Calculated properties

| Crystal | System | Functional | Remark | Result |
|---|---|---|---|---|
| a free-standing (110) film of 6 cation layers cut from tetragonal (P42/nmc) HfO2 | indexed on a 3.6 × 3.6 × 5.2 Å cell, at -1.5% biaxial strain, bare | r²SCAN on r²SCAN+rVV10 geometries | not checked against measurements; it may have no barrier to the lower form; only metastable | γ_surf (mean of both faces, relative to the equally strained crystal) 1.9 J/m²; energy above the unstrained bulk P21/c phase 673.5 meV per cation; absolute electrostatic potential energy difference between the vacuum regions on either side of the slab 0.01 eV |
| MoI4(ads) → MoI3(ads) + I(ads) on tetragonal MoSi2(110) (Mo/Si termination) | - | rev-vdW-DF2 | this method missed its lab check; the saddle has no imaginary mode on a rigid slab | forward barrier E_a,fwd, referenced to the adsorbed reactant 0.53 eV; E_TS − E(gas-phase reactant) -5.55 eV |
| densified vitreous SiO2 | reaction Si-O + HF → Si-F + H-O of one molecule with one Si-O bond, one bond chosen for product stability, 1.64 Å long, coordination 4 O at the attacked Si and 2 Si at the leaving O, angle at that O 123° | rev-vdW-DF2 on r²SCAN+rVV10 geometries | not checked against measurements; the glass is a bond-switching model | initial-state energy (molecule next to the bond) referenced to the free gas and the bare glass 0.19 eV |
| amorphous MoO3 with 4.1 OH per nm² (a model of molybdenum's native oxide) | reaction Ru(dmbd)(CO)3 → Ru(dmbd)(CO)2* + CO (Ru(dmbd)(CO)3 = tricarbonyl(2,3-dimethylbutadiene)ruthenium), 1.46 nm² cell, gas at 10 Pa | transition-state theory on rev-vdW-DF2//r²SCAN+rVV10 | this method missed its lab check on sticking probabilities; an approximate top, which may be no true saddle; an electron probably moves on adsorption; its electronic state is in doubt; one patch of a glass that a learned potential made | log10 of the net rate per site in s⁻¹ at 150 °C, ignoring competing reactions -5.6; log10 of the net rate per site in s⁻¹ at 250 °C, ignoring competing reactions -4.8; log10 of the net rate per site in s⁻¹ at 350 °C, ignoring competing reactions -4.2; log10 of the net rate per site in s⁻¹ at 450 °C, ignoring competing reactions -3.8 |